Simulation summary

With RPBE on rescaled r²SCAN geometries, we obtain for decohesion at a (001) layer of carbon atoms substituting for silicon in MoSi₂ (I4/mmm, tetragonal) (C11b, C areal density 2.44 atoms/nm², i.e. 1 per 4 primitive cells of the cleavage plane, no net charge, cleavage between layers separated by 1.33 Å, symmetric Si termination) (remark: not checked against measurements) a change in unrelaxed cleavage energy per C atom with respect to the pristine crystal of -1.82 eV, a maximum traction under rigid separation (estimated at the r2SCAN peak-traction opening) of 28.4 GPa and a relative change in peak traction compared with the pure crystal, estimated at the r2SCAN peak opening of -11.8 %.